Simulation summary

formula	symmetry	system	method	result
EuB3O6	C2/c	neutral O vacancy (site 2 of 3), 40-atom cell	HSE	density of states within about 0.4 eV of the Fermi energy 0.126 states/eV per atom; spin polarization near EF 100 %; net spin magnetisation per cell 26 μB; maximum spin magnetic moment on a single atom 6.525 μB
Mn5ZnGa4	P4/mmm	-	TASK	density of states within about 0.4 eV of the Fermi energy 0.478 states/eV per atom; spin polarization near EF -36.92 %; maximum spin magnetic moment on a single atom 3.593 μB
MnIrPt2	P4/mmm	-	r2SCAN+rVV10	density of states within about 0.4 eV of the Fermi energy 0.757 states/eV per atom; maximum spin magnetic moment on a single atom 3.945 μB
orthorhombic Sr2Cu3O5	Immm	-	LDA	density of states within about 0.4 eV of the Fermi energy 0.479 states/eV per atom
MgLaPdSi2	I-4m2	As substituting for Si, 1 in 10	BEEF-vdW	density of states within about 0.4 eV of the Fermi energy 0.277 states/eV per atom
orthorhombic Y4CoCu3	Pmm2	-	HSE	density of states within about 0.4 eV of the Fermi energy 0.612 states/eV per atom
orthorhombic TaW3S8	Imm2	As-on-S substitution (site 4 of 4), 1 in 16	rMS-RPBEl	density of states within about 0.4 eV of the Fermi energy 0.270 states/eV per atom
A15 Nb3Al	Pm-3n	Ni substituting for Al, 1 in 8	GGA-PBEsol	density of states within about 0.4 eV of the Fermi energy 1.216 states/eV per atom